Compound; System; Functional; d(Si–Sb) for the bond to the leaving group [Å]; d(Si–F) of the new bond [Å]; Angle subtended at the central atom by the added group and the leaving group [deg]
first intermediate in the aqueous cleavage of the Si-Sb bond of SiH2(OH)-SbH2 (a cluster model of antimony-doped silicon) by HF; "3 further explicit waters, etchant at 1 mol/L, associative path; at this point: adduct"; B3LYP-D4/C-PCM; 2.821; 1.752; 176